Density, by material and method

### orthorhombic MnSb2S4
| source | value | notes |
|---|---|---|
| r²SCAN+rVV10 | 4.53 g/cm³ | calculated |
| DFT (r2SCAN) | 4.38 g/cm³ | calculated |
| expt. | 4.512 g/cm³ | single crystal, 295 K, X-ray density, single-crystal X-ray diffraction |

### matlockite (PbClF) (P4/nmm)
| source | value | notes |
|---|---|---|
| PBE0 | 7.01 g/cm³ | calculated |
| hybrid DFT (HSE06) | 7 g/cm³ | calculated |
| rev-vdW-DF2 | 7.09 g/cm³ | calculated |
| DFT (PBEsol) | 7.318 g/cm³ | calculated |
| DFT (PBE) | 6.869 g/cm³ | calculated |
| expt. | 7.12 g/cm³ | matlockite, measured specific gravity |
| expt. | 7.05 g/cm³ | tetragonal, 298 K |
| expt. | 7.111 g/cm³ | matlockite, calculated from cell, X-ray |
| expt. | 7.129 g/cm³ | matlockite |

### La4Si2O7S3 (I41/amd)
| source | value | notes |
|---|---|---|
| DFT (r2SCAN) | 5.1 g/cm³ | calculated |
| expt. | 5.18 g/cm³ | tetragonal, single crystal, calculated from X-ray cell |

### Ge4As2Te7 (R-3m)
| source | value | notes |
|---|---|---|
| r²SCAN+rVV10 | 6.3 g/cm³ | calculated |
| r²SCAN+D4 | 6.27 g/cm³ | calculated |
| expt. | 6.3 g/cm³ | trigonal, X-ray density |